Computed values

Task: estimate the r2SCAN meta-GGA result for CoNiAl2(110) surface [P4/mmm] (film 5.9 angstroms in thickness).
Answer: surface energy per unit area 2.06 J m-2

Task: estimate the GGA-PBE result for Sb substituting for Se (next to 3 Cd and 1 Hg) in CdHgSe2 [P3m1] (1 in 18).
Answer: cell length a 4.418 Å, lattice constant c 7.260 Å, average bond length at the dopant site (4 nearest neighbors) 2.780 Å and relative change in mean atomic volume 0.963 %